Calculated properties

At the CHGNet 0.3.0 (machine-learned potential) level, SnSi3O8 [P3] shows a volume of 18.1 Å³/atom. According to GGA-PBE, tetragonal Co-Ag compound Co3Ag [I4/mmm] (ferromagnetic (100) sheets with alternating magnetization) has a volume of 12.9 Å³/atom. At the GFN1-xTB (tight binding) level, orthorhombic ordered Sn0.4Si0.1Ge0.5 [Imm2] ([010] axis strained uniaxially by -1.5%) shows a volume of 27.1 Å³/atom. According to r²SCAN+D3(BJ), trigonal ordered NbMoS2.5Se1.5 [P3m1] has a lattice constant a of 3.292 Å, a lattice constant c of 25.01 Å, a density of 5.484 g/cm³, a mean distance to the nearest neighbour of 2.478 Å, a shortest distance from S to its first shell of neighbours of 2.430 Å and a longest distance from S to its first shell of neighbours of 2.444 Å. According to GGA-PBE, rhombohedral zirconium titanium nitride (Zr6TiN7) [R-3m] has a density of states within about 0.4 eV of the Fermi level of 0.332 states/eV per atom. At the LDA level, a sheet of BiInSTe2 (remark: doubtful) shows an electron affinity of 4.61 eV. According to LDA, cubic Pb4C3Ge [P-43m] has a lowest optical phonon at the zone centre (negative if imaginary) of 56.44 cm⁻¹. According to SevenNet-0 (machine-learned potential), orthorhombic Fe-Pt-Ni compound FePtNi2 [Pmm2] has a volume of 12.3 Å³/atom.